Calculated properties

PdNi2 [#164] by GGA-PBEsol -> energy of formation 0.1 eV per atom
W2Mo2SeSTe6 [Pm] by rev-vdW-DF2 -> energy of formation -0.3 eV per atom
ZrSn3S8 [#164] by r²SCAN (remark: doubtful: it includes the strain energy of another functional's geometry) -> energy of formation -0.8 eV per atom
Nb3Co8Al [#12] by GGA-PBE -> energy of formation -0.3 eV per atom